hydroxylated monoclinic HfO2(-111), with 2.3 terminal OH and 2.3 bridging OH per nm², Ge atom (in Cl3Ge; bonded to 3 Cl, and to 3 O of the surface) of reacted GeCl4 (split into Cl3Ge (on Hf and O) and Cl (on Hf)), coverage 0.76 per nm² by r2SCAN+rVV10 (remark: other products may be lower) -> distance from Ge to its nearest bonded Cl neighbour 2.18 Å, maximum Ge–Cl bond length 2.37 Å, shortest adsorbate–surface Ge–O distance 1.82 Å, maximum bond length r_max(Ge–O_surf) 2.03 Å, vertical distance above the highest heavy atom of the adsorbate-free surface 0.1 Å